Calculated properties

With DFT-r2SCAN, we obtain for monoclinic Ga1 In5 Sb6 (space group No. 8) a mean interatomic distance between antimony and its 4 nearest neighbouring atoms of 2.811 Å.
Calculations on monoclinic Al5 As1 In2 P2 Sb4 (space group No. 8) with DFT-PBEsol yield a mean interatomic distance between antimony and its 4 nearest neighbouring atoms of 2.687 Å and a mean interatomic distance between phosphorus and its 4 nearest neighbouring atoms of 2.470 Å.
Calculations on monoclinic Al5 As6 Ga3 Sb2 (space group No. 8) with DFT-r2SCAN yield a mean interatomic distance between antimony and its 4 nearest neighbouring atoms of 2.614 Å and a mean interatomic distance between arsenic and its 4 nearest neighbouring atoms of 2.477 Å.
Calculations on Al6As4SbP (space group Cm) with DFT-PBE yield a mean interatomic distance between antimony and its 4 nearest neighbouring atoms of 2.639 Å and a mean interatomic distance between phosphorus and its 4 nearest neighbouring atoms of 2.419 Å.
With DFT-PBE, we obtain for In4AsSb2P (space group Pm) a mean interatomic distance between antimony and its 4 nearest neighbouring atoms of 2.824 Å and a mean interatomic distance between phosphorus and its 4 nearest neighbouring atoms of 2.660 Å.
With DFT-PBEsol, we obtain for monoclinic As3 Ga1 In4 Sb2 (space group No. 8) a mean interatomic distance between antimony and its 4 nearest neighbouring atoms of 2.764 Å and a mean interatomic distance between arsenic and its 4 nearest neighbouring atoms of 2.622 Å.
With DFT-PBEsol, we obtain for In6P2As2BiSb (space group C2) a mean interatomic distance between antimony and its 4 nearest neighbouring atoms of 2.785 Å and a mean interatomic distance between bismuth and its 4 nearest neighbouring atoms of 2.835 Å.
With DFT-PBEsol, we obtain for triclinic As6 In10 P1 Sb3 (space group No. 1) a mean interatomic distance between antimony and its 4 nearest neighbouring atoms of 2.799 Å.
With DFT-PBEsol, we obtain for GaAl3As2SbP (space group Pm) a mean interatomic distance between antimony and its 4 nearest neighbouring atoms of 2.586 Å and a mean interatomic distance between phosphorus and its 4 nearest neighbouring atoms of 2.416 Å.
Calculations on orthorhombic Al3 As1 Ga1 Sb3 (space group No. 38) with DFT-r2SCAN yield a mean interatomic distance between antimony and its 4 nearest neighbouring atoms of 2.652 Å.
With DFT-PBEsol, we obtain for orthorhombic Ga1 In4 P2 Sb3 (space group No. 44) a mean interatomic distance between antimony and its 4 nearest neighbouring atoms of 2.777 Å.
With DFT-PBE, we obtain for triclinic Bi3 Pd1 Pt3 Sb5 (space group No. 1) a mean interatomic distance between antimony and its 4 nearest neighbouring atoms of 2.773 Å.
With DFT-r2SCAN, we obtain for monoclinic Al1 As2 Ga2 In1 Sb2 (space group No. 8) a mean interatomic distance between antimony and its 4 nearest neighbouring atoms of 2.669 Å and a mean interatomic distance between arsenic and its 4 nearest neighbouring atoms of 2.547 Å.
With DFT-PBE, we obtain for monoclinic Al2 As1 Ga2 Sb3 (space group No. 8) a mean interatomic distance between antimony and its 4 nearest neighbouring atoms of 2.676 Å and a mean interatomic distance between arsenic and its 4 nearest neighbouring atoms of 2.542 Å.
Calculations on monoclinic Al1 As4 Ga4 Sb1 (space group No. 8) with DFT-r2SCAN yield a mean interatomic distance between antimony and its 4 nearest neighbouring atoms of 2.610 Å and a mean interatomic distance between arsenic and its 4 nearest neighbouring atoms of 2.468 Å.
Calculations on GaAlSb2 (space group Cm) with DFT-PBE yield a mean interatomic distance between antimony and its 4 nearest neighbouring atoms of 2.691 Å.
With DFT-PBE, we obtain for Al7P3Sb2As2 (space group P1) a mean interatomic distance between antimony and its 4 nearest neighbouring atoms of 2.649 Å.
Calculations on orthorhombic Al1 In3 P3 Sb1 (space group No. 25) with DFT-PBE yield a mean interatomic distance between antimony and its 4 nearest neighbouring atoms of 2.730 Å.
Calculations on monoclinic ordered GaP0.5Sb0.5 (space group No. 6) with DFT-r2SCAN yield a mean interatomic distance between antimony and its 4 nearest neighbouring atoms of 2.614 Å.
With DFT-PBEsol, we obtain for monoclinic ordered AlSb0.4As0.6 (space group No. 8) a mean interatomic distance between antimony and its 4 nearest neighbouring atoms of 2.642 Å.
With DFT-PBE, we obtain for In2Ga2AlSbAs4 (space group Cm) a mean interatomic distance between antimony and its 4 nearest neighbouring atoms of 2.706 Å and a mean interatomic distance between arsenic and its 4 nearest neighbouring atoms of 2.582 Å.
Calculations on monoclinic Al3 In3 P5 Sb1 (space group No. 8) with DFT (LDA) yield a mean interatomic distance between antimony and its 4 nearest neighbouring atoms of 2.664 Å and a mean interatomic distance between phosphorus and its 4 nearest neighbouring atoms of 2.455 Å.
Calculations on triclinic As1 Ga5 P2 Sb2 (space group No. 1) with DFT-PBE yield a mean interatomic distance between antimony and its 4 nearest neighbouring atoms of 2.657 Å.
Calculations on KCrSb2S7 (space group C2) with DFT-PBEsol yield a mean interatomic distance between antimony and its 4 nearest neighbouring atoms of 2.374 Å.